{"compound": "Zn-doped wurtzite BeO with Zn on 8.33% of cation sites", "system": "stress-free, one quasi-random Be44Zn4O48 cell, lowest unconstrained path found for polarization reversal in 48 formula units", "method": "HSE06 on r2SCAN+rVV10 geometries", "calculated energy band gap (at the transition state) [eV]": 7.66}
{"compound": "Y-doped polar orthorhombic HfO2 (Pca2₁) with Y on 6.25% of cation sites and charge-compensating vacancies on 1.56% of O sites", "system": "(001) film at 0% biaxial strain, one quasi-random Hf30Y2O63 cell, uniform polarization reversal through the tetragonal structure", "method": "HSE06 on r2SCAN+rVV10 geometries", "remark": "the tetragonal structure is no minimum here, so the path may pass by others", "calculated energy band gap (at the transition state) [eV]": 5.40}